Q: What does ωB97M-V//ωB97X-D3(BJ) give for the gas-phase dissociative electron attachment e⁻ + Mo(EtCp)2H2 → Mo(EtCp)H2 + EtCp⁻ (remark: not checked against measurements)?
A: The 0 K thermochemical threshold energy is 3.24 eV.

Q: What does ωB97M-V//ωB97X-D3(BJ) give for the gas-phase dissociative ionization e⁻ + ZrCl2 → ZrCl + Cl⁺ + 2 e⁻ (remark: not checked against measurements; a ground state's spin is unsure)?
A: The 0 K thermochemical threshold energy is 18.34 eV.

Q: What does r²SCAN-D4//ωB97X-D3(BJ) give for the gas-phase dissociative electron attachment e⁻ + ZnCl2(NCMe) → ZnCl(NCMe) + Cl⁻ (NCMe: acetonitrile) (remark: not checked against measurements)?
A: The 0 K thermochemical threshold energy is 0.98 eV.

Task: estimate the r²SCAN-D4//ωB97X-D3(BJ) result for the gas-phase dissociative ionization e⁻ + Ti(NMe2)4 → Ti(NMe2)3⁺ + NMe2 + 2 e⁻ (remark: not checked against measurements).
Answer: 0 K thermochemical threshold energy 8.73 eV